DFT results

Task: estimate the LDA result for VS2 (R-3m) (-0.8% biaxial strain in the (0001) plane).
Answer: net magnetization 0.00 μB per atom

Task: estimate the PBEsol result for NbTa2LiO8 (C2, No. 5) (remark: doubtful: the cell isn't fully relaxed).
Answer: V/N 11.4 Å3/atom

Task: estimate the r2SCAN result for Sn2MoHfS8 (C2/m, No. 12) (external pressure of 0.5 GPa).
Answer: distance from Hf to its farthest first-shell neighbor 2.552 Å and volumetric strain -1.241 %

Task: estimate the HSE06 result for AlSc7N8 (I4/mmm, No. 139).
Answer: formation energy -1.95 eV per atom

Task: estimate the PBEsol result for Sr2Cu2MgO2Se2 (I4/mmm).
Answer: electron effective mass m* 0.18 m0

Q: What does GW (G0W0@PBE) give for Hf2CsN3 (P-3m1, No. 164)?
A: The calculated VBM–CBM gap is 1.81 eV.

Q: What does LDA give for CoRh2Hf (P4/mmm, No. 123) (remark: doubtful: it relaxed to a cell whose proportions differ from the given one's by over 8%)?
A: The net magnetization is 0.00 μB per atom.

Q: What does LDA give for ZnTi3 (P63/mmc, No. 194) (remark: doubtful: it includes the strain energy of another functional's geometry)?
A: The formation energy is -0.09 eV per atom.

Task: estimate the PET-OMAD-S (machine-learned potential) result for Bi2Pd4Zr3As2 (I-42m, No. 121).
Answer: bulk elastic modulus 105 GPa

Task: estimate the optB88-vdW result for Y2GaTe (R-3m) (on the lattice of La2GaTe).
Answer: calculated VBM–CBM gap 0.00 eV

Task: estimate the PBEsol result for SnZnKRb (P21/m, No. 11) (under biaxial strain of +3.6% in the (001) plane, other dimensions fixed).
Answer: E_strain 7.933 meV per atom and ⟨σ∥⟩ (tension positive) 0.894 GPa

Q: What does vdW-DF3-opt2 give for NbHf2Te6 (P-31m, No. 162)?
A: The density of states N(E) averaged over approximately EF ± 0.4 eV is 0.547 states/eV per atom and the mixing energy relative to HfTe2 and NbTe2 in the P-3m1 structure is 27.07 meV per atom.